DFT results

(NH3OH)3PO4 (#161) / r²SCAN+rVV10 / electron occupation of the 2p subshell per oxygen atom: 4.9 / band center ε_2p − E_VBM of occupied O states: -2.82 eV